Simulation summary

Crystal & Space group & Theory & Mean atomic volume [Å^3/atom] \\
\hline
CdSe2 & Pnnm & r²SCAN+rVV10 & 25 \\